Crystal	Space group	Case	Method	Remark	Result
zb-GaN:Ca,Ta with Ca on 25% and Ta on 12.5% of cation sites	-	zero pressure, one Ga₃₀Ca₁₂Ta₆N₄₈ SQS	r2SCAN+rVV10	the same calculation in HSE06 missed its lab check	computed band gap (counting any defect levels) 1.4 eV
Σ67 (776)[1-10] symmetric tilt grain boundary in bcc W	-	-	r2SCAN meta-GGA	not checked against measurements	separation energy per unit area with respect to the crystal's relaxed free surfaces 5.07 J m-2; bulk W_sep on the GB planes 7.80 J m-2
gaseous GaMe2(SiH3)	-	name: dimethyl(silyl)gallium	ωB97M-V without VV10//ωB97X-D3(BJ)	not checked against measurements	mean static electronic polarizability volume α′ 13.3 Å^3
wurtzite ZnO	P6₃mc, no. 186	V_Zn-Ga_Zn complex, charge -1, atom: O with 1 Ga at 1.81 Å and 2 Zn at 1.92 to 1.93 Å, 1.8 Å from the defect	r2SCAN meta-GGA	-	net Bader charge on O in the ground state -1.26 e; change in O Bader charge relative to the perfect crystal 0.01 e
thermal ALD of MoSi₂ on Si-terminated tetragonal MoSi₂(112) using MoF₆ and then SiH₃N(CH₃)₂	-	doses: 10 Pa for 2 s then 100 Pa for 10 s, with 5 s purges	a mean-field microkinetic model on rev-vdW-DF2 (worse than guessing on published processes)	this model missed its lab check; some by-products' volatility is assumed; saturation is unsure, as dense layers rebuild the surface; rests on which adsorbates are assumed to crowd each other; the precursor may go on decomposing, so the real window may end far lower; a dose's limit may be the assumed depth at some temperatures; near this end, the cycles swing, perhaps falsely, and their mean is taken	lower bound of the atomic layer deposition temperature window, scanned over 50–400 °C 200 °C
scission of surface-bound CCN into surface-bound CN and a carbon adatom on Ru(0001)	-	-	rev-vdW-DF2	-	breaking C–C bond length in the transition state 1.79 Å; rigid-slab imaginary frequency at the first-order saddle point, given as a positive number 468 cm^-1; net charge on the adsorbate at the saddle point (Bader partitioning) -1.04 e; change in forward activation energy on including zero-point energy -0.08 eV
the gas-phase protolysis AlCl3 + HI → AlCl2I + HCl	-	-	transition-state theory with Eckart tunneling on PW6B95-D3(BJ)//ωB97X-D3(BJ)	the same calculation in ωB97M-V missed its lab check on rates	decadic logarithm of the reaction rate constant in cm³ per molecule per second at 100 °C in the high-pressure limit -12.4; decadic logarithm of the reaction rate constant in cm³ per molecule per second at 200 °C in the high-pressure limit -12.5; decadic logarithm of the reaction rate constant in cm³ per molecule per second at 300 °C in the high-pressure limit -12.6; decadic logarithm of the reaction rate constant in cm³ per molecule per second at 400 °C in the high-pressure limit -12.6
bare Mo(110) surface	-	trimethylindium adsorbed on a full inhibitor layer of (dimethylamino)trimethylsilane (bound by SiMe3(NMe2) → SiC5H14N* + ½ H2; 2.0 per nm²), less one molecule per cell,, 1.54 nm² surface unit cell	optB88-vdW//r2SCAN+rVV10	not checked against measurements	energy of molecular adsorption, with negative values meaning bound -0.71 eV
amorphous InGaZnO4 of low density (5.24 g/cm³)	-	Zn atom (bonded to 4 O; 3.71 Å from the defect) at an O vacancy (charge 0; the missing O was bonded to 2 Ga and 1 Zn; nearest metals Ga at 1.5 Å, Ga at 1.6 Å, Zn at 1.9 Å, Zn at 3.1 Å and Ga at 3.7 Å)	HSE06 on r2SCAN geometries	such values missed their lab check; a learned potential made the glass	⁶⁷Zn NMR quadrupolar coupling parameter C_Q 27.0 MHz
Hf₀.₅Zr₀.₅O₂ (polar orthorhombic Pca2₁) doped with La on 6.25% of the cation sublattice and charge-balanced by vacancies on 1.56% of O sites	-	-3% biaxial strain relative to the polar phase's (001) plane, lowest-energy orientation for this phase, one Hf₁₅Zr₁₅La₂O₆₃ SQS cell	r2SCAN+rVV10	not checked against measurements	shortest edge length of the pseudo-cubic unit cell 4.914 Å; intermediate pseudocubic lattice constant 5.123 Å; max(apc, bpc, cpc) 5.340 Å
diamond cubic Si	-	Fᵢ-V_Si complex, ground-state configuration in each charge state	r2SCAN meta-GGA	-	relaxation volume ΔV_rel of the +1 charge state, Fermi energy at the valence band edge 2.0 Å^3; relaxation volume in charge state +1 with the Fermi level at the conduction band minimum -0.8 Å^3; biaxial strain coefficient of the defect formation energy ((001) plane, tensile positive), lowest value over all orientations, charge state +1, Fermi energy at the valence-band edge -15 meV/%; largest (most positive) strain derivative of the formation energy among defect orientations, (001) biaxial tension, charge state +1, Fermi level at the valence band maximum -15 meV/%; strain derivative of the defect formation energy for uniaxial stress along [110] (tensile strain positive), charge state +1, EF at the VBM, minimum over defect orientations -44 meV/%; formation energy change per unit tensile strain under [110] uniaxial stress, highest value over orientations, q = +1, EF at the valence band maximum 30 meV/%
gaseous SiMe3(nPr)⁺	-	doublet, cation of: trimethyl(propyl)silane	ωB97X-D3(BJ)	-	charge on the Si atom from Hirshfeld population analysis (HPA) 0.50 e; charge per CH3 ligand (Hirshfeld) 0.03 e; Hirshfeld charge on the propyl ligand 0.41 e; Hirshfeld spin density on Si 0.18; Hirshfeld ρs per Me ligand 0.04; Hirshfeld spin population on the propyl ligand 0.70
amorphous Ga-Zn-O with Ga:Zn = 1:5	-	Zn atom (bonded to 4 O; 2.97 Å from the defect) at interstitial H (charge +1; as a hydroxyl; nearest metals Zn at 2.4 Å, Zn at 2.6 Å, Zn at 2.6 Å, Zn at 3.0 Å and Ga at 3.0 Å)	HSE06 on r2SCAN geometries	such values missed their lab check; a learned potential made the glass; the sign means little, as η is near 1	⁶⁷Zn NMR quadrupolar coupling parameter C_Q 19.6 MHz
reaction TiCl4* + Al* → TiCl3* + AlCl* on Al-terminated γ-TiAl(110)	-	-	rev-vdW-DF2	the saddle is only one stage's, and another may be higher; DFT didn't follow the whole path	breaking Ti-Cl bond distance at the TS 2.46 Å; chlorine-aluminum distance in the activated complex (bond being formed) 2.89 Å; rigid-slab imaginary frequency at the first-order saddle point, given as a positive number 48 cm^-1; net charge on the adsorbate at the saddle point (Bader partitioning) -2.09 e; change in forward activation energy on including zero-point energy -0.01 eV
polar orthorhombic (Pca21) ZrO₂ with Ti on 6.25% of the cation sites	-	(001) thin film under -3% epitaxial strain, equal biaxial, one Zr₃₀Ti₂O₆₄ SQS supercell, single-domain, Cartesian 1 along the longest lattice vector of the polar cell, 3 along +P with fluorite as the zero of polarization	DFT-LDA	not checked against measurements	elastic constant C44 88 GPa; elastic constant C55 106 GPa; elastic constant C66 156 GPa
h-BN-like AlN with 4.17% B substitution on the cation sublattice, layers constrained to be planar	-	+2% biaxial strain relative to the wurtzite phase's (0001) plane, one Al₄₆B₂N₄₈ SQS cell	DFT-LDA	not checked against measurements	ΔE vs. wurtzite film 268.7 meV per formula unit